Simulation summary

When the splitting of surface-bound SiCl₃N(C(CH₃)(NCH(CH₃)₂))(CH(CH₃)₂) into surface-bound SiCl₃ and N,N'-diisopropylacetamidinate fragments on the Si-terminated (111) face of CoSi₂ (iPr-amd: N,N'-diisopropylacetamidinate) is calculated with optB88-vdW//rev-vdW-DF2 (remark: not checked against measurements; a lower, chelated state may have been missed), the ΔEr (each adsorbed species calculated separately) is -1.34 eV. When the loss of one O atom from adsorbed RuO₂ to the Ru(101̄5) surface, leaving RuO* and O* is calculated with rev-vdW-DF2 (remark: this method puts whole depositions too far uphill), the ΔEr (each adsorbed species calculated separately) is -0.58 eV.